Computed values

compound	case	functional	remark	decadic logarithm of the uptake rate ratio r(Ru(0001))/r(Si<sub>2</sub>N<sub>2</sub>O) at 150 °C	decadic logarithm of the uptake rate ratio r(Ru(0001))/r(Si<sub>2</sub>N<sub>2</sub>O) at 250 °C	decadic logarithm of the uptake rate ratio r(Ru(0001))/r(Si<sub>2</sub>N<sub>2</sub>O) at 350 °C
bare Ru(0001) versus amorphous Si2N2O with 1.7 NH2, 3.4 OH and 3.4 NH per nm²	initial uptake of bis(ethylcyclopentadienyl)ruthenium with no inhibitor, precursor at 10 Pa	transition-state theory on optB88-vdW//r2SCAN+rVV10 (no better than guessing on published processes)	r2SCAN+rVV10 missed its lab check on sticking probabilities; first steps on ideal surfaces, not a film's selectivity; one patch of a glass that a learned potential made; the slab has a lower form; this approach missed its lab check on selectivity; uptake on Ru(0001) may be too high; uptake on Si2N2O may be too high	20.8	16.7	14.0